Calculated properties

Sc5CoIn2 (Pbam)
functional: r2SCAN
resistivity times mean free path along worst axis: 45.5 ×10⁻¹⁶ Ω m²

Ac2CdTcO6 (C2/m)
functional: r2SCAN
nearest neighbours (Tc–O): 2.02 Å
nearest neighbours (Cd–O): 2.25 Å
nearest neighbours (Ac–O): 2.48 Å